Ba2CuGa3Ge4 [P-4m2] was studied in DFT-r2SCAN, where its incompressibility equals 60 GPa. Y5BiTe4 [I4/mmm] was studied in r2SCAN+rVV10, where its incompressibility equals 67 GPa. GaPO4 [C2221] was studied in DFT-r2SCAN, where its incompressibility equals 19 GPa. Within DFT-r2SCAN, Ca2Pt6As [C2/m] is found to have an incompressibility of 152 GPa. Within DFT-r2SCAN, YCo2Ni [R-3m] is found to have an incompressibility of 130 GPa. Within DFT-r2SCAN, ScPtAl5 [P4/mmm] is found to have an incompressibility of 110 GPa. La2Nb2N5 [C2/m] was studied in DFT-r2SCAN, where its incompressibility equals 139 GPa. Ni4ZnAl3 [P4/mmm] was studied in DFT-r2SCAN, where its incompressibility equals 175 GPa. Within DFT-r2SCAN, TaZn2Ga4 [I4/mmm] is found to have an incompressibility of 107 GPa. Ag2HfS3 [Cmce] was studied in DFT-r2SCAN, where its incompressibility equals 77 GPa. Within DFT-r2SCAN, Au3Zn [Cmce] is found to have an incompressibility of 145 GPa. Within DFT-r2SCAN, HoIn3 [Pm-3m] is found to have an incompressibility of 62 GPa.